First-principles data

At the PBEsol level, a neutral silicon-on-aluminum antisite (Si_Al) in AlNbCSi (space group R3m) (28-atom cell, from the pure elements) shows an energy of formation of 0.37 eV.
At the HSE06@PBE level, a sheet of W2S3Se (space group Pm) (2 layers) (remark: doubtful) shows an ionisation energy of 4.96 eV.
At the PBEsol level, the (101) surface plane of protactinium(IV) bromide (space group I4_1/amd) (5.9 Å film) shows a magnetic moment per atom of 0.20 μB/atom.
At the LDA level, KRbSn2O3 (space group R-3m) (remark: doubtful) shows an ε(0) of 12.5.
According to PBE+D3, a neutral indium vacancy (V_In) (site 2 of 5) in In5GaN6 (space group P3m1) (36-atom cell) has a net spin magnetic moment per cell of 3.062 μB and a largest single-site spin moment (m_max) of 0.822 μB.
According to PBE+D3, C substituting for N (next to 3 Si) in Ge3Si3N8 (space group P-6) (6.25% C) has a net spin magnetic moment per cell of 1 μB and a largest single-site spin moment (m_max) of 0.761 μB.
According to PBE, Au substituting for Pt in C15 CaPt2 (space group Fd-3m) (25% Au) has a N(E) within ~0.4 eV of E_F of 0.521 states/eV per atom.
According to PBE, the (11-20) surface plane of Pb2SnS2Se (space group P3m1) (6.4 Å film) has an ionisation energy of 4.40 eV.
According to LDA, an ultrathin sheet of In5AlTe6 (remark: doubtful) has a conduction band minimum below the vacuum level of 4.13 eV.
At the PBEsol level, the (0001) surface plane of scandium sesquioxide (space group R-3c) (7.1 Å film) shows a conduction band minimum below the vacuum level of 3.56 eV.
According to PBEsol, the (100) surface plane of TiGeSi (space group Fdd2) (4.9 Å film) has a N(E) within ~0.2 eV of E_F of 0.501 states/eV per atom.
At the SCAN level, ordered HgTe0.25S0.75 (space group P-43m) (remark: doubtful: it includes the strain energy of another functional's geometry) shows an excess enthalpy over a mechanical mixture of F-43m HgTe and F-43m HgS of 23.91 meV atom⁻¹.
At the PBE level, the (11-20) surface plane of ordered Cd0.5Hg0.5S (space group P3m1) (6.2 Å film) shows an ionisation energy of 5.90 eV.
At the r2SCAN+rVV10+SOC level, W2Nb2Se3STe4 (space group P3m1) (remark: doubtful: it includes the strain energy of another functional's geometry) shows an excess enthalpy over a mechanical mixture of P3m1 WNbS2Te2 and P3m1 WNbSe2Te2 of 7.270 meV atom⁻¹.
According to PBE, a sulfur-for-arsenic substitution (S_As) (3-fold site) in a sheet of diarsenic tritelluride (8.33% S) has a thickness t measured between outermost atomic centres of 6.271 Å, an avg. dopant–NN distance (3 neighbors) of 2.680 Å and a change in the in-plane area per atom of 1.199 %.
According to r2SCAN, ZrGa3 (space group I4/mmm) has a N(E) within ~0.2 eV of E_F of 0.268 states/eV per atom and a mean magnitude of the group velocity on the Fermi surface of 7.796 10⁵ m/s.
At the MACE-MPA-0 (machine-learned potential) level, Ta8B3C (space group P422) shows a mean atomic volume of 13.6 Å^3/atom.
According to PBEsol, a neutral silicon vacancy (V_Si) in willemite-II trisilicon tetranitride (space group I-43d) (28-atom cell, N-rich) has an energy of formation of 8.07 eV.
According to PBEsol, Zr3ScInGa (space group P3m1) has a N(E) within ~0.4 eV of E_F of 1.098 states/eV per atom.
According to PBEsol, the (11-20) surface plane of sodium yttrium tetrafluoride (space group R-3m) (5.9 Å film) has an ionisation energy of 8.02 eV.
According to PBEsol, the (110) surface of Y2Sc2InN5 (space group I4mm) (9.4 Å film) has a surface formation energy of 1.00 J m-2.
At the MACE-MPA-0 (machine-learned potential) level, GaAlNSb (space group P222_1) shows a ΔH_f of -0.26 eV atom⁻¹.
According to AM05, the (110) surface plane of germanium (4.1 Å film, hydrogen-capped) has an ionisation energy of 4.84 eV.
According to MACE-MPA-0 (machine-learned potential), neutral hydrogen at an interstitial site (H_i) in Ba3HfSn2O9 (space group P4/mmm) (30-atom cell, from the pure elements) has an energy of formation of 0.34 eV.
At the PBEsol level, BaLi2GeSe4 (space group I-42m) shows a mean atomic volume of 24.9 Å^3/atom.
At the LDA level, a neutral Sn-on-Au antisite in AuCu3Sn4 (space group C2) (32-atom cell, from the pure elements) shows an energy of formation of 1.37 eV.
According to LDA, Bi substituting for S in In4TeSe2S (space group P3m1) (1 in 4) (remark: doubtful) has a net spin magnetic moment per cell of 0.010 μB and a largest single-site spin moment (m_max) of 0.000 μB.
At the HSE06 level, the (11-20) surface of Cd2STe (space group P3m1) (8.7 Å film) shows a conduction band minimum below the vacuum level of 3.64 eV.
At the PET-OMat-S (machine-learned potential) level, a neutral N vacancy in TaMoN2 (space group P-3m1) (36-atom cell, from the pure elements) shows an energy of formation of 2.40 eV.
At the revPBE level, Ta3In (space group Fm-3m) shows a calculated energy gap of 0.00 eV.
According to PBE, a neutral Sc vacancy in alpha-ScHO2 (space group Pnma) (32-atom cell) has a net spin magnetic moment per cell of 3 μB and a largest single-site spin moment (m_max) of 0.236 μB.
According to PBEsol, ScIn2Al3N6 (space group P31m) has an excess enthalpy over a mechanical mixture of P3m1 InAlN2 and P3m1 ScAlN2 of 0.170 meV atom⁻¹.